Computed values

At the MACE-MPA-0 (machine-learned potential) level, BiCu2PS2 (#139) shows a bulk modulus of 49 GPa.
At the GGA-PBE level, the calcium ruthenium tin oxide CaRu2SnO6 (#155) shows a net magnetic moment of 0.24 μB/atom.